Computed values

According to MACE-MPA-0 (machine-learned potential), beta-AlGaO<sub>3</sub> has an enthalpy of mixing ΔH<sub>mix</sub> from the C2/m end members Al<sub>2</sub>O<sub>3</sub> and Ga<sub>2</sub>O<sub>3</sub> of -8.889 meV atom⁻¹.